According to LAK with a full core hole on r2SCAN geometries, an O atom (neighbours In at 2.05 Å (which has 5 O), In at 2.08 Å (6 O), In at 2.12 Å (6 O); 3.73 Å from the defect) at an O vacancy (charge 0; the missing O was bonded to 2 In and 1 Ga; nearest metals Ga at 1.1 Å, In at 2.0 Å, In at 3.0 Å, Zn at 3.2 Å and In at 3.6 Å) in InGaZnO4 quenched into the amorphous state at 270 K ps⁻¹ (1 eV broadening, energy scale calibrated to ZnO's measured peak) (remark: such values missed their lab check; a learned potential made the glass; includes a lasting rearrangement of the glass) has an onset energy of the oxygen K-edge NEXAFS spectrum at the 0.25 Mb level of 530.98 eV, an O K-edge absorption centroid position in the 528–548 eV window of 538.44 eV, an O K-edge NEXAFS peak position (1st of 4) of 532.5 eV, an O K-edge absorption peak energy (2nd of 4 peaks) of 538.2 eV, an E_peak (O K-edge absorption, peak 3 of 4) of 539.9 eV and an energy of the 4th of 4 peaks in the oxygen K-edge X-ray absorption spectrum of 545.4 eV.